Formula; Symmetry; Method; Theoretical band gap [eV]
As4BeGa2Sn; Pmn21; r2SCAN meta-GGA; 0.94